DFT results

an O vacancy with added F near the interface of Al2SiO5 on GaN(0001), 1.1 Å into the amorphous Al2SiO5 from interface 2, the N face, (000-1), of GaN against Al2SiO5
functional: r2SCAN meta-GGA
remark: one site in one model; not checked against measurements
Eb,F (positive if bound) w.r.t. interstitial F 2.7 Å into amorphous Al2SiO5 at EF = EC(GaN): 0.83 eV